compound	symmetry	method	ΔE_f [eV/atom]
BiSbF6	Cm	PBE0	-2.4